Simulation summary

r2SCAN meta-GGA run on Co₃Ir₅ (No. 65) (remark: metallic, and in good metals electrons carry most of the heat) finished: B/G = 1.75, longitudinal sound velocity = 5.25 km/s, shear-wave speed c_s = 2.99 km/s, v_m = 3.32 km/s, Debye temperature (Θ_D) = 419 K, lower limit of lattice thermal conductivity = 1.1 W/(m·K)